DFT-PBEsol predicts that a neutral interstitial hydrogen atom (H_{i}) in AuFe2Pd6 (Fmmm, No. 69) (27-atom cell) has a N(E) within ~0.4 eV of EF of 0.787 states/eV per atom, a spin polarization near EF of -46.80 %, a M_tot per cell of 24.62 μ_B and a maximum site-projected spin moment of 3.202 μ_B.
optB88-vdW gives Ag3Pt (Pm-3m, No. 221) a N(E) within ~0.4 eV of EF of 0.324 states/eV per atom.